Calculated properties

When the (011) surface plane of NdOF (neodymium oxide fluoride) in Pnma, #62 is calculated with r2SCAN+rVV10, the surface energy per unit area is 1.25 J/m^2. We ran r²SCAN on Co<sub>3</sub>Ni(0001) surface in P6<sub>3</sub>/mmc, #194 and found that its surface energy per unit area is 2.35 J/m^2. We ran PBEsol on HfZrOsPdSb<sub>2</sub>(01-18) surface in R3m, #160 (remark: may be polar) and found that its surface energy per unit area is 1.79 J/m^2. When the (210) surface plane of Ni<sub>2</sub>GeO<sub>4</sub> (nickel orthogermanate) in Fd-3m, #227 is calculated with r2SCAN+U, the surface energy per unit area is 1.81 J/m^2. We ran r²SCAN on Ta<sub>7</sub>MnFe<sub>8</sub>Sb<sub>7</sub>Te(100) surface in F-43m, #216 and found that its surface energy per unit area is 2.10 J/m^2. When Mg<sub>2</sub>MnNb<sub>2</sub>O<sub>8</sub>(311) surface in C2/c, #15 is calculated with r2SCAN+U, the surface energy per unit area is 1.12 J/m^2. We ran r²SCAN on the (001) surface of TaB in Cmcm and found that its surface energy per unit area is 3.61 J/m^2. We ran r²SCAN on the (101) surface of ErNiZnSi2 in P4/nmm (no spin) and found that its surface energy per unit area is 1.45 J/m^2. When KCu<sub>2</sub>Te<sub>2</sub>(103) surface in I4/mmm, #139 is calculated with r²SCAN, the surface energy per unit area is 0.21 J/m^2. We ran PBEsol on the (103) surface of ZnSc4Ge3O4 in P-4m2 and found that its surface energy per unit area is 1.03 J/m^2. We ran r2SCAN+U on NaNbSb<sub>2</sub>O<sub>6</sub>(302) surface in Pa-3, #205 (remark: may be polar) and found that its surface energy per unit area is 0.80 J/m^2. We ran r²SCAN on Pt<sub>4</sub>SeS<sub>3</sub>(11-2) surface in P2, #3 and found that its surface energy per unit area is 1.04 J/m^2.